{"formula": "AgRu2Y4", "sg": "R-3m", "xc": "PBEsol", "volume per atom [Å³/atom]": 22.4}
{"formula": "PtCu2Al", "sg": "I-4m2", "xc": "SevenNet-l3i5 (machine-learned potential)", "volume per atom [Å³/atom]": 13.4}
{"formula": "GaBAl3N5", "sg": "Cm", "xc": "PET-OMat-S (machine-learned potential)", "volume per atom [Å³/atom]": 9.9}
{"formula": "W2NbGe2Si4", "sg": "I4mm", "xc": "r2SCAN", "volume per atom [Å³/atom]": 14.3}
{"formula": "Al4Pd3AgMg2", "sg": "P1", "xc": "MACE-MPA-0 (machine-learned potential)", "volume per atom [Å³/atom]": 16.8}
{"formula": "Ag3Ni2Co3", "sg": "Cmmm", "xc": "EAM (force field)", "volume per atom [Å³/atom]": 13.7}
{"formula": "SnAu4Ag4", "sg": "Imm2", "xc": "HSE12s", "volume per atom [Å³/atom]": 18.2}
{"formula": "Ta3TiZrSi4", "sg": "P21", "xc": "r2SCAN", "volume per atom [Å³/atom]": 16.1}
{"formula": "AlYN2", "sg": "P4/mmm", "xc": "PET-OMat-S (machine-learned potential)", "volume per atom [Å³/atom]": 12.2}
{"formula": "FeMn3ScLuC4", "sg": "C2", "xc": "r2SCAN", "volume per atom [Å³/atom]": 10.7}
{"formula": "BiSb3P4S4", "sg": "P1", "xc": "HSE06+D3", "volume per atom [Å³/atom]": 27.0}
{"formula": "Pt4RhV5", "sg": "P4/mmm", "xc": "PBEsol", "volume per atom [Å³/atom]": 13.7}
{"formula": "RbNaCdTe2", "sg": "Cccm", "xc": "vdW-DF-cx", "volume per atom [Å³/atom]": 35.4}
{"formula": "Sn2CdPd3Gd3", "sg": "Amm2", "xc": "PBEsol", "volume per atom [Å³/atom]": 21.4}
{"formula": "Sc8Se6TeS5", "sg": "P2/m", "xc": "rev-vdW-DF2", "volume per atom [Å³/atom]": 23.3}
{"formula": "AgScF4", "sg": "P21/c", "xc": "HSE06", "volume per atom [Å³/atom]": 15.5}